Simulation summary

With HSE06, we obtain for MoSnW in I4/mmm, No. 139 a calculated band gap E_g of 0.00 eV. With PBEsol+DMFT, we obtain for Mn4Al4SiGe3 in I4mm a calculated band gap E_g of 0.00 eV. Calculations on Al4Ge2La2Ni(100) surface in I4/mmm, No. 139 (4.2 Å thick) with HISS+SOC yield a calculated band gap E_g of 0.00 eV. With HISS, we obtain for CoNi2Pd(100) surface in I-4m2, No. 119 (8.9 Å thick) a calculated band gap E_g of 0.00 eV.